- monoclinic ZrO2 (P21/c), Sr on Zr's site, net spin 0 μB at charge 0 and 1 μB at charge -1, in a metastable form at charge -1: HISS (remark: one charge is never the lowest (negative U); this method missed its lab check) trap level Et − Ev (-/0) 2.24 eV, trap depth Ec − Et (-/0) 3.89 eV
- wurtzite BeO (P63mc), interstitial H, net spin 1 μB at charge 0 and 0 μB at charge -1: r2SCAN meta-GGA (remark: one charge is never the lowest (negative U); this method missed its lab check) trap level Et − Ev (-/0) 4.04 eV, trap depth Ec − Et (-/0) 4.52 eV
- monoclinic HfO2 (P21/c), Ti_{Hf}–Li_{i} pair, in its lowest form at each charge: DD-r²SCAN (remark: not checked against measurements) trap level Et − Ev (-/0) 5.31 eV, pressure coefficient of the (0/-1) charge transition level with respect to the valence band edge 31 meV/GPa, d(EC − ET)/dp, 0/-1 level -23 meV/GPa
- ordered Mg0.25Zn0.75Se (P-43m), Ge_{Se} center, an ordered alloy: G₀W₀@r²SCAN + r²SCAN relaxation energies (remark: a charge may not be stable; the host's gap may be too narrow; not converged with the cell's size; not checked against measurements) trap level Et − Ev (2-/-) 2.89 eV
- GaAs, S_{As}–H_{i} pair, net spin 0 μB at charge +2 and 1 μB at charge +1, in a metastable form at charge +2: HISS (remark: one charge is never the lowest (negative U); the pair isn't bound at some charges; this method missed its lab check) trap level Et − Ev (+/2+) 0.75 eV, trap depth Ec − Et (+/2+) 0.97 eV
- wurtzite AlN (P63mc), B on Al's site next to Sc on Al's site, in its lowest form at each charge: DD-r²SCAN (remark: its two charges lie on unlike sites or axes; not checked against measurements) trap level Et − Ev (0/+) 1.41 eV, pressure coefficient of the (+1/0) charge transition level with respect to the valence band edge -37 meV/GPa, d(EC − ET)/dp, +1/0 level 81 meV/GPa
- alpha-quartz SiO2 (P3221), S_{O} center: HSE06 hybrid DFT (remark: the carriers may be the host's own; a charge may not be stable; the host's gap may be too narrow) trap level Et − Ev (+/2+) 0.69 eV, trap depth Ec − Et (+/2+) 7.13 eV
- MgO, H_{i} center, net spin 1 μB at charge 0 and 0 μB at charge -1: HSE06 hybrid DFT (remark: one charge is never the lowest (negative U)) trap level Et − Ev (-/0) 4.16 eV, trap depth Ec − Et (-/0) 2.38 eV
- cubic Y2O3 (Ia-3), F on O's site next to Si on Y's site, in its lowest form at each charge: DD-r²SCAN (remark: not checked against measurements) trap level Et − Ev (-/0) 5.79 eV, pressure coefficient of the (0/-1) charge transition level with respect to the valence band edge 51 meV/GPa, d(EC − ET)/dp, 0/-1 level -22 meV/GPa
- YAG (Y3Al5O12), Na_{Y} center: DD-RSH-CAM (remark: a charge may not be stable; the host's gap may be too wide) trap level Et − Ev (+/2+) 1.69 eV, trap depth Ec − Et (+/2+) 6.39 eV, trap level Et − Ev (0/+) 1.79 eV, trap depth Ec − Et (0/+) 6.29 eV
- ordered AlSb0.125As0.875 (F-43m), Ge_{Sb} center, an ordered alloy: HSE06 hybrid DFT (remark: may be too deep; not checked against measurements) trap level Et − Ev (-/0) 0.34 eV, trap depth Ec − Et (-/0) 1.32 eV
- ordered Ga0.25Al0.75P (P-43m), W_{i} center, an ordered alloy: DD-RSH-CAM (remark: a lower state may be missing; spin-orbit coupling matters here, and is left out; less sure for a partly filled d or f shell; this method missed its lab check) trap level Et − Ev (+/2+) 0.78 eV, trap depth Ec − Et (+/2+) 1.68 eV, trap level Et − Ev (0/+) 1.38 eV, trap depth Ec − Et (0/+) 1.08 eV